{"formula": "AlPO4", "sg": "I-4", "case": "+2% biaxial strain in the (001) plane, other dimensions held", "experiment": "unstrained AlPO4 (phase not stated): static permittivity = 3 (microwave dielectric ceramic)", "xc": "PBEsol", "static dielectric constant ε_0": 3.8}
{"formula": "La4FeCuO8", "sg": "Cmmm", "case": "-1.6% biaxial strain in the (010) plane", "xc": "PET-OMat-S (machine-learned potential)", "volume [Å^3/atom]": 14.5}
{"formula": "B2NP", "sg": "R3m", "xc": "PBEsol", "c44 [GPa]": 177.2, "Poisson's ratio (Voigt–Reuss–Hill average)": 0.175, "estimated Vickers hardness (empirical correlation) [GPa]": 27.88, "longitudinal sound velocity v_l (polycrystalline) [km s⁻¹]": 12.14, "aggregate shear-wave velocity V_S [km s⁻¹]": 7.625, "Θ_D (elastic) [K]": 1215}
{"formula": "NbW₃S₈", "case": "2D slab, +1.2% uniaxial strain along the shortest lattice vector", "xc": "PBEsol", "E_vac − E_F [eV]": 5.82}
{"formula": "HfTi₂VO₈", "sg": "#115", "case": "(001)-plane biaxial strain: +1.2%", "xc": "PET-OMat-S (machine-learned potential)", "strain-induced change in total energy [meV per atom]": 2.721, "⟨σ_∥⟩ (tension positive) [GPa]": 2.912}
{"formula": "ordered GaSe₀.₈₇₅S₀.₁₂₅", "sg": "#156", "case": "at a pressure of 0.5 GPa", "xc": "PBE+D3(BJ)", "cell parameter a [Å]": 3.749, "length of lattice vector c [Å]": 31.28, "density ρ [g/cm3]": 4.985, "average distance from each atom to its closest neighbor [Å]": 2.450, "minimum distance from Ga to its nearest neighbors [Å]": 2.395, "maximum first-shell Ga–neighbour separation r_max [Å]": 2.473}
{"formula": "ordered Ba₀.₇₅Sr₀.₂₅O", "sg": "#221", "case": "[110]–[001] shear strain: +1.5%", "xc": "PBE", "strain-induced change in total energy [meV per atom]": 0.577, "σ_shear [GPa]": 0.590}
{"formula": "AlAsO₄", "sg": "#82", "case": "under uniaxial strain of -2% in the [001] direction", "experiment": "unstrained AlAsO4 (alarsite, P3121): density = 3.32 g/cm³", "xc": "PBEsol", "cell parameter a [Å]": 5.161, "length of lattice vector c [Å]": 7.413, "density ρ [g/cm3]": 2.791, "average distance from each atom to its closest neighbor [Å]": 1.706, "minimum distance from As to its nearest neighbors [Å]": 1.696, "maximum first-shell As–neighbour separation r_max [Å]": 1.696}
{"formula": "CdHg3Te4", "sg": "P-43m", "xc": "SevenNet-l3i5 (machine-learned potential)", "volume [Å^3/atom]": 36.8}
{"formula": "LaZn₂Pt₃", "sg": "#65", "case": "under uniaxial strain of +0.8% in the [010] direction", "xc": "PBE", "remark": "doubtful: the k-mesh, or the interpolation on it, may be too coarse", "DOS within ~0.2 eV of E_F [states/eV per atom]": 0.527}
{"formula": "Rb₂AgInBr₆", "sg": "#225", "case": "(001)-plane biaxial strain: +1.2%", "xc": "PET-OMat-S (machine-learned potential)", "strain-induced change in total energy [meV per atom]": 1.001, "⟨σ_∥⟩ (tension positive) [GPa]": 0.351}
{"formula": "SnGe3O8", "sg": "Cmmm", "case": "-4.5% uniaxial strain along [001]", "xc": "PBE", "maximum first-shell Sn–neighbour separation r_max [Å]": 2.108, "avg. transverse strain ε_T [%]": 1.758}